Formula, Space group, System, Functional, Remark, Result
C-type Y2O3, -, "defect pair of O-site N and Y-site Al, charge +3, C1 symmetry, atom: the defect's N, with 2 O, 1 Al and 2 Y as neighbours", DFT-r2SCAN, -, highest single-atom vibrational wavenumber with all other atoms frozen 752 1/cm; middle principal Einstein frequency of the atom with the rest of the lattice held fixed 529 1/cm; Einstein wavenumber along the softest principal axis (all other atoms fixed) 473 1/cm
diamond cubic Si, Fd-3m, "Au on Si's site next to interstitial Na, charge +1, spin 1/2, about Cs symmetry, nucleus: Na with 9 Si at 2.52 to 2.84 Å and 1 Au at 2.68 Å, part of the defect, 4.47 Å from the atom with the most spin", PBEsol on HSE06 geometries, the ground state is unsure; the isotropic part lacks core polarization, isotropic ²³Na HFCC 0.36 MHz; ²³Na axial hyperfine parameter b (with A∥ = a + 2b) 0.32 MHz
ScAl, Pm-3m, Al-site W, RPBE on r²SCAN geometries, not checked against measurements, "defect formation energy of dissolved W, chemical potentials fixed by bulk W and bulk Al 0.55 eV"
GaN with Si3N4 films on its polar faces, -, Si atom (bonded to 4 N at 1.70 to 1.87 Å; 3.1 Å from the defect's centre; 2.3 Å into the amorphous Si3N4 from the interface at the Ga face (0001) of GaN) at an N dangling bond (backed by two Si) (charge +1; 3.6 Å into the amorphous Si3N4 from the interface at the Ga face (0001) of GaN) in a stack, HSE06 ΔSCF, atoms' shifts narrowly missed their lab check; one small model of the interface; the frozen core made Si's shifts 12% too large in test molecules, Si 2p binding energy shift with respect to the same atom without the defect 0.40 eV
"SiHCl3/PtSi(011) (b < a < c setting, Si-terminated) with 5.1 F/nm² preadsorbed", -, cell cross-section 1.58 nm^2, RPBE//rev-vdW-DF2, the same calculation in rev-vdW-DF2 missed its lab check on clean surfaces, "surface binding energy of the adsorbate, E_b (negative if bound) 0.29 eV; ΔE_ads relative to the clean surface (positive = weaker adsorption) 0.06 eV"
substitutional Zn on the Rh site at the Σ3 (111)[1-10] symmetric tilt grain boundary of CsCl-type RhAl, -, one segregated atom for every 0.61 nm² of boundary, RPBE, not checked against measurements; the fracture surfaces are metastable, "Rice-Wang ΔW_sep per solute, no solute migration to a better surface site after cleavage (< 0 embrittling) -0.76 eV"
pristine MgO(100), -, "C atom (bonded to 3 H and C; one of 3 alike) of intact adsorbed GaEt3, θ = 0.71 nm⁻²", PBEsol ΔSCF on r²SCAN+rVV10 geometries, "its lab check passed, but had no case like this", "C 1s core ionization energy (relative to the vacuum level of the surface with no adsorbate, calibrated using one experimental peak) 289.13 eV"
amorphous In-Ga oxide (In:Ga = 1:5), -, "O atom (bonded to 3 Ga at 1.83 to 2.12 Å), defect-free, quenched sample 3", r²SCAN with semicore states, such values missed their lab check; a learned potential made the glass, ¹⁷O quadrupole coupling C_Q (eQV_zz/h) 4.71 MHz
bare GaN(10-10), -, "ordered monolayer of the phosphonic acid C12H11O3P (R-PO(OH)2 → RPO3H* + H*, R = biphenyl-4-yl, H* on a surface anion), 2.43 molecules per nm², 2 per cell", rev-vdW-DF2, "this kind of calculation missed its lab check; protons moved, so the layer isn't quite the equation's product", "coating thickness t (highest atom of the surface before coating to highest atom of the monolayer, H ignored) 7.7 Å"
2H-AlN, -, "Al-site Mo, charge +1, spin 1, about C3v symmetry, nucleus: N with 3 Al at 1.90 to 1.92 Å and 1 Mo at 1.96 Å, 1.96 Å from the atom with the most spin, mean of 3 alike", DD-PBE0 on HSE06 geometries, -, ¹⁴N isotropic hyperfine coupling constant -1.84 MHz; dipolar hyperfine coupling T of ¹⁴N (A∥ = A_iso + 2T) 1.31 MHz; C_Q(¹⁴N) -0.48 MHz; Voronoi spin population of the atom 0.070 electrons
amorphous In-Ga-Zn oxide (In:Ga:Zn = 5:1:3), -, "Zn atom (bonded to 5 O; 2.53 Å from the defect) at interstitial H (charge -1; as H on metal; nearest metals In at 1.8 Å, In at 2.0 Å, Zn at 2.5 Å, Zn at 2.7 Å and In at 2.9 Å)", HSE06 on r²SCAN geometries, such values missed their lab check; a learned potential made the glass; usually not the lowest form at this charge, zinc-67 quadrupolar coupling C_Q -13.1 MHz
the reaction CH3I* → CH3* + I* on Mo/Si-terminated tetragonal MoSi2(110), -, -, harmonic transition-state theory on RPBE//rev-vdW-DF2, -, base-10 logarithm of the forward reaction rate constant in s⁻¹ at 200 °C 4.1; base-10 logarithm of the forward reaction rate constant in s⁻¹ at 300 °C 5.6; base-10 logarithm of the forward reaction rate constant in s⁻¹ at 400 °C 6.6; log10 of the backward rate constant in site⁻¹ s⁻¹ at 300 °C and unit coverages -0.7; log10 of the reactive sticking coefficient at 300 °C -7.1